Computed values

With HSE06, we obtain for ZrTaSi (space group Imma) a density of states within about 0.2 eV of the Fermi level of 0.510 states/eV per atom.
With revTPSS, we obtain for MgZnIn (space group P-62m) a density of states within about 0.2 eV of the Fermi level of 0.303 states/eV per atom.
With r2SCAN, we obtain for Ti3Pd5 (space group P4/mmm) ((110) biaxial strain, ε∥ = +1.6%, ε⊥ = 0) a density of states within about 0.2 eV of the Fermi level of 0.656 states/eV per atom, an energy relative to the unstrained cell of 9.543 meV/atom and a mean in-plane stress, positive in tension of 5.909 GPa.
With HSE06, we obtain for Nb4WCr (space group P4/mmm) a density of states within about 0.2 eV of the Fermi level of 0.809 states/eV per atom.
Calculations on Li2HfZn3 (space group P4/mmm) with PBEsol yield a density of states within about 0.2 eV of the Fermi level of 0.502 states/eV per atom.
Calculations on MnZnSn (space group P4/nmm) with r²SCAN-L (remark: not the ground state) yield a density of states within about 0.2 eV of the Fermi level of 0.555 states/eV per atom, a spin polarisation near the Fermi level of -25.85 % and a largest spin moment on one atom of 3.392 μB.
With PBEsol+SOC, we obtain for MnIn (space group P6/mmm) a density of states within about 0.2 eV of the Fermi level of 1.207 states/eV per atom, a largest spin moment on one atom of 3.205 μB and a largest orbital moment on one atom, in size of 0.009 μB.
With LDA, we obtain for In5N2PAs2 (space group R3m) (biaxial ε∥ = +0.8%, (0001) plane) a density of states within about 0.2 eV of the Fermi level of 0.090 states/eV per atom.
Calculations on CaCoGeSi2 (space group I4mm) with PBEsol yield a density of states within about 0.2 eV of the Fermi level of 0.373 states/eV per atom, a shear modulus (Hill average) of 44.52 GPa, a Young's modulus (Hill average) of 117.2 GPa, an elastic constant C11 of 139.2 GPa, an elastic constant C12 of 88.73 GPa and an elastic constant C13 of 78.58 GPa.
With LDA, we obtain for LiIn2BiS2 (space group I-4m2) a density of states within about 0.2 eV of the Fermi level of 0.162 states/eV per atom.
With r²SCAN+rVV10, we obtain for Rh2AuGe (space group P4/mmm) (with the lattice vectors of Rh2CuGe) a density of states within about 0.2 eV of the Fermi level of 0.441 states/eV per atom and a mean Fermi velocity of 4.359 10⁵ m/s.
Calculations on TaPd2 (space group I4/mmm) with LDA yield a density of states within about 0.2 eV of the Fermi level of 0.530 states/eV per atom and a mean Fermi velocity of 3.974 10⁵ m/s.
Calculations on Ba2NiAgN (space group P4/mmm) with optB88-vdW yield a density of states within about 0.2 eV of the Fermi level of 0.556 states/eV per atom.
With PBEsol, we obtain for TiPtAl5 (space group P4/mmm) a density of states within about 0.2 eV of the Fermi level of 0.488 states/eV per atom, a shear modulus (Hill average) of 56.19 GPa, a Young's modulus (Hill average) of 146.0 GPa, an elastic constant C11 of 217.2 GPa, an elastic constant C12 of 50.39 GPa and an elastic constant C13 of 91.96 GPa.
Calculations on rutile-type IrO2 (uniaxially strained by -3% along [001]) with optB88-vdW yield a density of states within about 0.2 eV of the Fermi level of 0.519 states/eV per atom, an energy relative to the unstrained cell of 14.70 meV/atom and a uniaxial stress, positive in tension of -13.72 GPa.
Calculations on ZrCu2Cd (space group Fm-3m) with HSE06 yield a density of states within about 0.2 eV of the Fermi level of 0.268 states/eV per atom and a mean Fermi velocity of 6.575 10⁵ m/s.
With PBEsol+SOC, we obtain for MnCo5Ni2 (space group I4/mmm) a density of states within about 0.2 eV of the Fermi level of 1.198 states/eV per atom, a largest spin moment on one atom of 2.861 μB and a largest orbital moment on one atom, in size of 0.079 μB.
Calculations on MgScGa2 (space group P4/mmm) with HSE06 yield a density of states within about 0.2 eV of the Fermi level of 0.228 states/eV per atom, a shear modulus (Hill average) of 59.45 GPa, a Young's modulus (Hill average) of 140.0 GPa, an elastic constant C11 of 140.2 GPa, an elastic constant C12 of 25.32 GPa and an elastic constant C13 of 42.54 GPa.
Calculations on Zr2CrN (space group R-3m) with PBEsol+SOC yield a density of states within about 0.2 eV of the Fermi level of 1.084 states/eV per atom, a largest spin moment on one atom of 3.195 μB and a largest orbital moment on one atom, in size of 0.028 μB.
Calculations on SiWO5 (space group Amm2) with PBEsol yield a density of states within about 0.2 eV of the Fermi level of 0.150 states/eV per atom.
Calculations on TiNb2Mn3 (space group P4/mmm) (uniaxially strained by -1% along [100]) with r²SCAN+rVV10 yield a density of states within about 0.2 eV of the Fermi level of 0.527 states/eV per atom, a spin polarisation near the Fermi level of -46.83 % and a largest spin moment on one atom of 0.486 μB.
Calculations on Zr2TiN (space group Immm) with mBEEF yield a density of states within about 0.2 eV of the Fermi level of 0.672 states/eV per atom and a mean Fermi velocity of 3.135 10⁵ m/s.
With PBEsol, we obtain for MgScZn (space group P-62m) a density of states within about 0.2 eV of the Fermi level of 0.710 states/eV per atom.
Calculations on InPt2Si2 (space group C2/m) with r²SCAN+rVV10 yield a density of states within about 0.2 eV of the Fermi level of 0.232 states/eV per atom.
Calculations on Cd3IrAu2 (space group P4/mmm) with r²SCAN+D3(BJ)-ATM yield a density of states within about 0.2 eV of the Fermi level of 0.344 states/eV per atom.
With r2SCAN, we obtain for IrCo4 (space group R-3m) a density of states within about 0.2 eV of the Fermi level of 0.867 states/eV per atom, a spin polarisation near the Fermi level of -66.46 % and a largest spin moment on one atom of 2.040 μB.
With OFR2, we obtain for BaAuSn (space group P-6m2) a density of states within about 0.2 eV of the Fermi level of 0.619 states/eV per atom and a mean Fermi velocity of 4.504 10⁵ m/s.
Calculations on IrPtSi (space group F-43m) with revTPSS yield a density of states within about 0.2 eV of the Fermi level of 0.283 states/eV per atom and a mean Fermi velocity of 10.86 10⁵ m/s.
With HISS, we obtain for Ru3Zn (space group P-6m2) (biaxial ε∥ = +2%, (10-10) plane) a density of states within about 0.2 eV of the Fermi level of 0.390 states/eV per atom, a mean Fermi velocity of 7.159 10⁵ m/s, an energy relative to the unstrained cell of 18.61 meV/atom and a mean in-plane stress, positive in tension of 10.65 GPa.
Calculations on YCoAl2 (space group Cmcm) with PBEsol+SOC yield a density of states within about 0.2 eV of the Fermi level of 0.779 states/eV per atom.
With WC, we obtain for VNi6Bi (space group P4/mmm) (biaxial ε∥ = -1%, (001) plane) (remark: doubtful: the average over energy may be far from the value at the Fermi level itself, and can even change the other way) a density of states within about 0.2 eV of the Fermi level of 0.815 states/eV per atom.
With WC, we obtain for AlAgZn (space group P-6m2) a density of states within about 0.2 eV of the Fermi level of 0.397 states/eV per atom.